Task: estimate the ωB97X-D3(BJ) result for the abstraction AlH(CH3)2(g) + H(g) → Al(CH3)2(g) + H2(g).
Answer: ΔS_rxn at 298 K and 1 bar 9.9 J/(mol K) and ZPE contribution to the enthalpy of reaction 7.3 kJ mol⁻¹

Task: estimate the PBE0-D3(BJ)//ωB97X-D3(BJ) result for the gas-phase addition OsO4 + NH3 → OsO2(NH2O)(OH) (remark: not checked against measurements).
Answer: enthalpy change from reactants to products at 298 K 85.1 kJ mol⁻¹

Task: estimate the ωB97M-V//ωB97X-D3(BJ) result for the gas-phase reaction Nb(O)H⁻ → NbH⁻ + O (remark: not checked against measurements; a ground state's spin is unsure).
Answer: 0 K dissociation energy 7.85 eV

Task: estimate the HSE06//r2SCAN+rVV10 result for the removal of one surface atom as SiCl2(g) on partially Cl-substituted Si(110):H (one H per top Si atom, 2.4 H nm⁻² exchanged for Cl) (surface unit cell of 1.25 nm²) (remark: not checked against measurements; an upper bound).
Answer: removal energy at the easiest site found, with any ligands taken from the surface 4.90 eV

Task: estimate the transition-state theory on RPBE with r2SCAN+rVV10's prefactor result for a single Ni adatom on the W(100) surface (remark: the same calculation in r2SCAN+rVV10 missed its lab check on barriers; the prefactor is assumed, and may be tenfold off).
Answer: rate constant kex(25 °C) per path for exchange with a surface atom 4.3e-12 s⁻¹, rate constant kex(100 °C) per path for exchange with a surface atom 2.9e-07 s⁻¹, rate constant kex(250 °C) per path for exchange with a surface atom 0.089 s⁻¹ and rate constant kex(400 °C) per path for exchange with a surface atom 99 s⁻¹

Task: estimate the r2SCAN result for the (Li_Ga–Li_i) defect complex in hexagonal gallium nitride (charge -1, Cs symmetry, local vibrational mode: the 4th highest of 9 found about its light atoms, in a phonon gap) (remark: its lab check passed, but had no case like this; further local modes may be missing).
Answer: vibrational frequency in the harmonic approximation 488 cm-1 and harmonic wavenumber (⁶Li in place of ⁷Li at both of the defect's Li) 510 cm-1

Q: What does rev-vdW-DF2 give for the band of the torsion of OH bonded to Si (one mode per cell) at the reacting site after the step O-HfCl3* + NH3 → O-HfCl2(NH2)* + HCl (earlier: HfCl4 binds at O-H and loses Cl as HCl) on hydroxylated (101) face of α-cristobalite SiO2 with 4.9 OH nm⁻² present as single silanols (1.6 nm² supercell) (remark: such values missed their lab check in r2SCAN+rVV10; the product may have lower forms)?
A: The vibrational frequency in the harmonic approximation is 873 cm-1.

Q: What does HSE06 give for Ag_C in zincblende silicon carbide (in the q = +3 charge state) (remark: from a small supercell, whose images affect the defect strongly)?
A: The Ag self-force constant (same in all directions) is 12.4 eV/Å².

Q: What does RPBE ΔSCF on r2SCAN+rVV10 geometries give for a Ru atom (bonded to 6 C, and to 2 O and Mo of the surface) of intact adsorbed (benzene)(1,3-cyclohexadiene)ruthenium on p(2×1)-O/Mo(110) (0.5 ML, threefold hollow) (at a coverage of 0.89/nm²) (remark: not checked against measurements; partly dissociated, with a bond stretched by over 18%; at best metastable, as a reacted form is lower; less sure for a transition metal in a compound)?
A: The core-level Ru 3d5/2 binding-energy shift (relative to Ru bonded to 10 C in gaseous Ru(C6H6)(chd), after adding the adsorbate-free surface's work function) is -0.55 eV.

Q: What does r2SCAN on r2SCAN+rVV10 geometries give for a surface O atom (bonded to H and 2 Al; donating an H bond to Cl; 2.4 Å below the adsorbate-free surface's top heavy atom) beside intact adsorbed Si(nPr)Cl3 on amorphous Al2O3 with 7.2 OH groups/nm² (at a coverage of 0.90/nm²) (remark: one small patch, and a learned potential made the glass; the surface is metastable, as it has a lower form; at best metastable, as a reacted form is lower; a bond of the surface opens)?
A: The atoms-in-molecules (AIM) charge on O in the ground state is -1.53 e and the QTAIM charge of O in the presence of the core hole, including the hole's charge is -0.91 e.

Q: What does ωB97M-V/SMD//B3LYP-D4 give for the first transition state in the aqueous cleavage of the Si-N bond of Si(NH2)2F-NHSiH3 (a cluster model of silicon nitride) by F⁻ (6 further explicit waters, etchant at 1 mol/L, associative path; at this point: Si-O forms)?
A: The Si–N(leaving group) Wiberg bond index is 0.77, the intrinsic atomic orbital (IAO) charge on the Si center is 1.82 e, the net atomic charge of the leaving N from IAO population analysis is -1.20 e and the Si-O Wiberg bond order (forming bond) is 0.16.

Task: estimate the HSE06 on r2SCAN geometries result for a Zn atom (bonded to 4 O; 3.98 Å from the defect) at an O vacancy (charge 0; the missing O was bonded to 3 In and 1 Ga; nearest metals Ga at 1.6 Å, In at 1.9 Å, In at 2.4 Å, In at 2.4 Å and Ga at 3.5 Å) in In-Ga-Zn oxide (amorphous, 2:1:2 metal atomic ratio) (remark: such values missed their lab check; a learned potential made the glass).
Answer: ⁶⁷Zn quadrupolar coupling constant C_Q 25.2 MHz

Task: estimate the r2SCAN+rVV10 result for polar orthorhombic HfO2 with Sn substituting for 25% of the cations (zero external stress, one Hf24Sn8O64 SQS supercell, one domain, index 1 for the long axis and 3 for the polar axis, pointing along P relative to fluorite) (remark: not checked against measurements).
Answer: e33 -2.83 C m⁻², e31 -4.53 C m⁻², e32 -2.33 C m⁻², e15 -0.72 C m⁻² and e24 0.19 C m⁻²

Q: What does ωB97M-V/SMD//B3LYP-D4 give for the breaking of the Ge-Si bond in a cluster model of SiGe, GeF3-SiH3, on reaction with HF2⁻ in the aqueous phase (associative attack at 1 molar etchant, with 3 more water molecules included explicitly) (remark: this method missed its lab check; the change with temperature is unreliable; ωB97M-V's barriers for Ge and SiGe are far above those from measured etch rates)?
A: The ΔG‡(80 °C, largest rise from reactants or any earlier minimum) is 143.6 kJ mol⁻¹ and the decadic logarithm of the Eyring–Polanyi rate per bond in s⁻¹ at 80 °C with etchant at 1 mol dm⁻³ is -8.4.

Q: What does r2SCAN-D4//ωB97X-D3(BJ) give for the reaction TaCl2Br3(g) + e⁻ → TaCl2Br2⁻(g) + Br(g) (remark: not checked against measurements)?
A: The Eth (thermochemical, 0 K) is 1.20 eV.

Q: What does RPBE//rev-vdW-DF2 give for CHCHCO(ads) → C2H2(ads) + CO(ads) on Rh(211)?
A: The forward activation barrier from the adsorbed reactant is 0.49 eV.

Task: estimate the HSE06//r2SCAN+rVV10 result for the reaction HF(g) → HF(surface, split or whole) on rearranged form of amorphous InGaZnO4 with OH, after adsorbing 3.4 HF per nm² (1.16 nm² cell) (remark: not checked against measurements; a rebuilt layer, which a real surface needn't reach; one patch of a glass that a learned potential made).
Answer: mean energy change of the reaction on going from zero to this coverage -1.16 eV and coverage-averaged reaction energy, 1.7 nm⁻² → this coverage -0.94 eV

Task: estimate the ωB97X-D3(BJ) result for gaseous WS (name: tungsten monosulfide) (remark: a ground state's spin is unsure).
Answer: ZPVE 0.038 eV and vibrational constant ωe 614 cm-1

Task: estimate the transition-state theory on rev-vdW-DF2//r2SCAN+rVV10 result for the reaction O-H* + Hf(NMe2)4 → O-Hf(NMe2)3* + HNMe2 (Hf(NMe2)4 = tetrakis(dimethylamido)hafnium) at a full inhibitor layer of pyridine (bound by pyridine + H* → C5H6N*; 1.4 per nm²), less one molecule per cell, on amorphous TiO2 with 4.1 OH/nm² (cell footprint 1.46 nm², gas pressure set to 10 Pa) (remark: not checked against measurements; from a constrained structure, not a true saddle; one patch of a glass that a learned potential made; with estimated vibrations).
Answer: log10 of the site-normalised net rate (s⁻¹) at 150 °C, parallel reactions not considered 4.1, log10 of the site-normalised net rate (s⁻¹) at 250 °C, parallel reactions not considered 4.1 and log10 of the site-normalised net rate (s⁻¹) at 350 °C, parallel reactions not considered 4.0

Task: estimate the rev-vdW-DF2 result for Co_W with adjacent adsorbed H in monolayer 2H-WS2 without substrate (remark: such values missed their lab check).
Answer: transition level ε(1+/0) measured from the VBM 0.34 eV, transition level ε(1+/0) measured down from the CBM 1.53 eV, vacuum-referenced (+1/0) charge transition level -5.59 eV, transition level ε(0/1−) measured from the VBM 1.29 eV, transition level ε(0/1−) measured down from the CBM 0.57 eV and vacuum-referenced (0/-1) charge transition level -4.64 eV

Task: estimate the r2SCAN ΔSCF on r2SCAN+rVV10 geometries result for a C atom (bonded to H and 2 C; one of 2 alike) of intact adsorbed MgCp2 on bare C54-TiSi2(001) (coverage 0.64 per nm²) (remark: its lab check passed, but had no case like this; the thin slab distorts; the surface is metastable, as it has a lower form; partly dissociated, with a bond stretched by over 18%).
Answer: C 1s BE (vs. EF, one-point calibration to experiment) 284.30 eV

Q: What does PBEsol give for NbPtGe (space group Pnma) (after r2SCAN structural relaxation, unit cell with b < a < c)?
A: The ρ₀λ product along a (constant mean free path approximation) is 20.8 ×10⁻¹⁶ Ω m², the ρ₀λ product along b (constant mean free path approximation) is 21.5 ×10⁻¹⁶ Ω m², the ρλ along the c axis at constant λ is 18.7 ×10⁻¹⁶ Ω m² and the ρ0λ from the directionally averaged conductivity in the constant-mean-free-path approximation is 20.3 ×10⁻¹⁶ Ω m².

Q: What does r2SCAN-D4//ωB97X-D3(BJ) give for the gas-phase dissociative ionization e⁻ + Ru(allyl)Br(CO) → Ru(allyl)(CO) + Br⁺ + 2 e⁻ (remark: not checked against measurements)?
A: The Eth (thermochemical, 0 K) is 15.48 eV.

Q: What does LAK give for interstitial N in a stack of amorphous HfO2 sandwiched between Ti3AlC(001) electrodes (defect density = 7.2×10¹³ cm⁻², located in the electrode's outer plane at interface 1) (remark: one site in one model; only its sign was checked against measurements)?
A: The ΔSBH for electrons (positive = increase in effective work function) is 0.03 eV.